β-Ga2O3 (C2/m) with Ge on 4.17% of the Ga sites (1.6×10²¹ cm⁻³) (periodic array of neutral dopants, site beside 4 O, at the undoped r2SCAN lattice, site symmetry m, no spin-orbit coupling) was studied in TASK on r2SCAN geometries (remark: not checked against measurements; another form is close in energy, and other methods may prefer it), where its impurity potential seen by electrons 1.21 eV from EC at a crystal momentum transfer of 0.67 Å⁻¹ (rms matrix element × V_cell) equals 82 eV Å³. Within r2SCAN+rVV10, the SiCl4/AlN(10-10) adsorption system with a bare substrate (non-dissociative adsorption, θ = 1.08 nm⁻²) (remark: not checked against measurements; at best metastable, as a reacted form is lower in r2SCAN+rVV10) is found to have an electronic adsorption energy ΔE_ads, exothermic negative of -0.75 eV. Within scalar-relativistic r2SCAN, a free pair of neutral chromium and bismuth atoms (energies in the center-of-mass system, collision at zero impact parameter, lowest state found) (remark: not checked against measurements) is found to have a turning-point distance for a collision energy of 300 eV of 0.904 angstrom, a turning-point distance for a collision energy of 1000 eV of 0.660 angstrom and a turning-point distance for a collision energy of 3000 eV of 0.4754 angstrom. Within r²SCAN, Li on Ru's site in amorphous Ru50Ta50 (mean over sites) (remark: not checked against measurements; a learned potential made the glass; only 1 site gave a value; sites were chosen for an easy hop of the host's atom) is found to have a vacancy binding energy, Eb, with a neighbouring Ru vacancy (positive if attractive) of -0.16 eV and a ΔE‡ for the hop into a neighboring Ru vacancy of 0.43 eV. Within r2SCAN with semicore states, an In atom (bonded to 6 O at 2.14 to 2.40 Å) in amorphous In-Ga-Zn-O (In:Ga:Zn = 2:1:1) (non-defective cell, melt-quench realization 1) (remark: such values missed their lab check, which had only other elements; a learned potential made the glass) is found to have a ¹¹⁵In nuclear quadrupole coupling constant (C_Q) of -210 MHz. Within HSE06 ΔSCF on r2SCAN+rVV10 geometries, a C atom (bonded to 2 H, C and I) of intact adsorbed EtI on hydroxylated monoclinic HfO2(-111), with 2.3 terminal OH and 2.3 bridging OH per nm² (coverage 0.76 per nm²) (remark: not checked against measurements) is found to have a core-level C 1s binding-energy shift (relative to C bonded to 2 H, C and I in gaseous EtI) of -0.77 eV. Within RPBE//rev-vdW-DF2, Ir3Si (I4/mcm) (remark: not checked against measurements) is found to have a formation free energy at 200 °C including harmonic vibrational contributions of -0.368 eV/atom, a formation free energy at 300 °C including harmonic vibrational contributions of -0.368 eV/atom and a formation free energy at 400 °C including harmonic vibrational contributions of -0.369 eV/atom. dissociation of adsorbed Al(CH3)Cl into Al(CH3)* and Cl* on Al-terminated RuAl(100) was studied in rev-vdW-DF2, where its length of the breaking Al-Cl bond in the transition state equals 3.84 angstrom, its imaginary frequency of the transition state (magnitude, rigid slab) equals 16 1/cm, its net Bader charge of the adsorbate at the transition state equals 0.10 e and its ΔE_ZPE‡ for the forward reaction equals -0.02 eV.